Computed values

## RhPt3 (No. 139)
r2SCAN results
reflectance at 450 nm: 73 %
reflectance at 550 nm: 76 %
reflectance at 633 nm: 76 %
reflectance at 650 nm: 77 %